compound  space group  case  method  remark  result
Nb3V4Sn2  No. 164  (11-20)-oriented surface, t_film = 6.7 Å  DFT-PBEsol  -  density of states N(E) averaged over approximately EF ± 0.2 eV 1.228 states/eV per atom
La5AgZn4  No. 123  (110)-oriented surface, t_film = 7.9 Å  HSE12s  doubtful: the cells may differ in a second way, such as a distortion that only some of them made, so their differences needn't come from the stated change  density of states N(E) averaged over approximately EF ± 0.2 eV 0.765 states/eV per atom
Y3GeTe2  No. 164  (11-20)-oriented surface, t_film = 8.5 Å  r²SCAN+SOC  -  density of states N(E) averaged over approximately EF ± 0.2 eV 0.488 states/eV per atom
TiW  No. 67  (110)-oriented surface, t_film = 7.7 Å  LDA (VWN)  -  density of states N(E) averaged over approximately EF ± 0.2 eV 1.347 states/eV per atom
Ba3SnCl2  -  (010)-oriented film, thickness t ≈ 10 Å (ordered-cell indices), Pb substitution at the outermost Ba sites  DFT-PBEsol  -  density of states N(E) averaged over approximately EF ± 0.2 eV 0.305 states/eV per atom
Y4AlSe2  No. 63  (010)-oriented surface, t_film = 13.2 Å  DFT-HSE06  -  density of states N(E) averaged over approximately EF ± 0.2 eV 0.657 states/eV per atom
NbW4Mo  No. 12  (100)-oriented surface, t_film = 15.5 Å  SG4  -  density of states N(E) averaged over approximately EF ± 0.2 eV 0.585 states/eV per atom
Ti2VC2  C2/m  (001) surface, 16.6 Å film  DFT-r2SCAN  -  density of states N(E) averaged over approximately EF ± 0.2 eV 0.620 states/eV per atom
NbAu2  No. 63  -  DFT (LDA)  -  density of states N(E) averaged over approximately EF ± 0.2 eV 0.588 states/eV per atom
LaPtGeSi  No. 11  -  vdW-DF3-opt2  -  density of states N(E) averaged over approximately EF ± 0.2 eV 0.361 states/eV per atom
NiCuAl3  No. 160  -  mBEEF  -  density of states N(E) averaged over approximately EF ± 0.2 eV 0.367 states/eV per atom
AuSnSb  No. 61  (001)-oriented surface, t_film = 19.7 Å  rMS-RPBEl  -  density of states N(E) averaged over approximately EF ± 0.2 eV 0.384 states/eV per atom
Y3Co2Zn  No. 123  (110)-oriented surface, t_film = 7.1 Å  DFT-PBEsol  -  density of states N(E) averaged over approximately EF ± 0.2 eV 0.872 states/eV per atom; maximum local spin moment 0.000 Bohr magnetons
V4W3Mn  No. 123  (110)-oriented surface, t_film = 4.2 Å  r²SCAN+rVV10  -  density of states N(E) averaged over approximately EF ± 0.2 eV 1.400 states/eV per atom
Ti2Ru4PtAl3  No. 160  (11-20)-oriented surface, t_film = 4.3 Å  DFT-r2SCAN  -  density of states N(E) averaged over approximately EF ± 0.2 eV 0.709 states/eV per atom
ZrNi4P2  No. 136  (001)-oriented surface, t_film = 5.3 Å  r²SCAN+rVV10  -  density of states N(E) averaged over approximately EF ± 0.2 eV 0.785 states/eV per atom